formula; symmetry; case; method; result
GeMg4O5; I4/mmm; -; RPA@r²SCAN; formation energy -2.45 eV per atom
Mn₃PtN; P4̄m2, tetragonal; -; optB88-vdW; magnetic moment 0.00 μB per atom
C₁₄H₁₄N₄O₆; P1̄, triclinic; uniaxial ε_[010] = +2.4%, ε_⊥ = 0; HSE06+D3; "mean distance to the nearest neighbour 1.135 Å; shortest distance from O to its first shell of neighbours 1.239 Å; longest distance from O to its first shell of neighbours 1.268 Å"
KFeSe₂; C2/c, monoclinic; +0.75% (001) biaxial strain; TASK; magnetic moment 0.00 μB per atom